Task: estimate the DFT-PBE result for a sheet of WTe2.
Answer: EA 3.62 eV

Task: estimate the DFT-r2SCAN result for Cu3Au-type PtNi3 (at 8 GPa) (remark: without LO-TO splitting).
Answer: highest Γ-point phonon frequency 280 cm⁻¹

Task: estimate the MACE-MPA-0 (machine-learned potential) result for Cd1 Cu2 O4 Si1 in P-3m1, No. 164.
Answer: bulk modulus B_0 114 GPa

Task: estimate the PET-OMat-S (machine-learned potential) result for Al3 As2 B1 P1 Sb1 in Amm2, No. 38.
Answer: V/N 21.7 A^3/atom

Task: estimate the DFT-PBEsol result for Cs2 I3 Rb1 in I4/mmm, No. 139.
Answer: V/N 53.5 A^3/atom

Q: What does LDA (VWN) give for Ga1 Re3 in Cmcm, No. 63?
A: The N(E) within ~0.2 eV of E_F is 0.562 states/eV per atom.

Q: What does DFT-PBEsol give for Ta3Nb3CN5 in Cm (+0.8% biaxial strain in the (001) plane)?
A: The V/N is 10.6 A^3/atom.

Q: What does DFT-PBEsol give for rutile VO2 in P42/mnm (+2.4% biaxial strain in the (110) plane)?
A: The N(E) within ~0.2 eV of E_F is 0.549 states/eV per atom, the degree of spin polarisation around E_F is 95.92 %, the largest single-site spin moment (m_max) is 0.859 μB and the mean in-plane stress (negative in compression) is 13.16 GPa.